{"formula": "rhombohedral GaIn3N4", "sg": "R3m", "case": "(11-20) slab, film 3.4 angstroms in thickness", "xc": "PBEsol", "EA [eV]": 4.26}
{"formula": "rhombohedral AlGa2In2P5", "sg": "R3m", "case": "(11-20) slab, film 8.0 angstroms in thickness", "xc": "PBE", "EA [eV]": 4.00}
{"formula": "trigonal GaInCu2O4", "sg": "P-3m1", "case": "(11-20) slab, film 4.7 angstroms in thickness", "xc": "LDA", "EA [eV]": 4.78}
{"formula": "ZnCdO2", "case": "(11-20) film, around 8 Å in thickness, indices relative to the ordered structure's axes, outermost Cd exchanged for Hg", "xc": "PBEsol", "EA [eV]": 5.08}
{"formula": "wurtzite BP", "sg": "P6_3mc", "case": "(10-10) slab, film 11.0 angstroms in thickness", "xc": "TPSS", "EA [eV]": 4.40}
{"formula": "orthorhombic BaCsI3", "sg": "Pnma", "case": "(100) slab, film 9.1 angstroms in thickness", "xc": "HSE06@PBE", "EA [eV]": 2.01}
{"formula": "BiSbTe3", "sg": "C2/m", "case": "sheet, 2 layers", "xc": "r²SCAN+D3(BJ)", "EA [eV]": 4.25}
{"formula": "tetragonal scheelite VBiO4", "sg": "I4_1/a", "case": "(001) slab, film 8.7 angstroms in thickness", "xc": "r2SCAN", "EA [eV]": 5.28}